Simulation summary

At the HSE06 level, the indium–titanium complex (In(Hf)–Ti(Hf)) in baddeleyite-type HfO2 (charge 0, spin 1/2, about C1 symmetry, nucleus: Hf with 7 O at 2.03 to 2.24 Å, 3.94 Å from the atom with the most spin) (remark: hardly checked against measurements for such a metal; a lower, rearranged state exists; the isotropic part lacks core polarization) shows a smallest-magnitude principal value of the ¹⁷⁷Hf hyperfine tensor of -1.88 MHz, a ¹⁷⁷Hf HFC principal value Aii (second largest in magnitude) of -1.92 MHz and a hafnium-177 hyperfine interaction tensor eigenvalue farthest from zero of -2.04 MHz.